First-principles data

compound  symmetry  case  functional  E_form [eV]
MgZnO₂ (magnesium zinc oxide)  P4/mmm, #123  neutral antisite magnesium on the zinc sublattice, (001) biaxial strain ε = -0.75%, 32-atom cell, relative to the pure elements  DFT (PBEsol)  -2.84